Simulation summary

crystal & space group & case & theory & volume [Å³ per atom] \\
\hline
hexagonal Ge2Sb2Te5 & P-3m1 & -0.5% uniaxial strain along [1-100] & rev-vdW-DF2 & 30.1 \\